one tungsten atom incorporated on the rhodium sublattice of RhAl at 4.3 Å below the Al/Rh-terminated (110) face
functional: rev-vdW-DF2
remark: this method missed its lab check on pure metals
reaction energy ΔE for host + W(s) → W-substituted host + Rh(s): 3.47 eV